Within r2SCAN+rVV10 with HSE06 band edges, FeP₂ (010) on Ta₃N₅ (110) is found to have a valence band offset Ev(FeP₂) − Ev(Ta₃N₅) of 0.793 eV and a conduction band offset Ec(FeP₂) − Ec(Ta₃N₅) of 0.172 eV. C2/c Y2SiO5(20-1) on I-42d CuGaS2(110) was studied in r2SCAN+rVV10 with HSE06 band edges, where its valence band offset Ev(Y₂SiO₅) − Ev(CuGaS₂) equals -2.95 eV and its conduction band offset Ec(Y₂SiO₅) − Ec(CuGaS₂) equals 1.43 eV. Within r2SCAN+rVV10 with HSE06 band edges, MgTa₂O₆ (101) on InTaO₄ (010) is found to have a valence band offset Ev(MgTa₂O₆) − Ev(InTaO₄) of -0.455 eV and a conduction band offset Ec(MgTa₂O₆) − Ec(InTaO₄) of -1.37 eV. I4/mmm Cs2HgO2(001) on Fm-3m Mg2Ge(110) was studied in r2SCAN+rVV10 with HSE06 band edges, where its valence band offset Ev(Cs₂HgO₂) − Ev(Mg₂Ge) equals -0.277 eV and its conduction band offset Ec(Cs₂HgO₂) − Ec(Mg₂Ge) equals 2.71 eV.